{"formula": "LiNi2Si", "sg": "Fm-3m", "xc": "r²SCAN", "r2SCAN logarithmically averaged phonon energy ħω_log [meV]": 20.4, "λep⟨(ħω)²⟩ with the r²SCAN functional [meV²]": 196}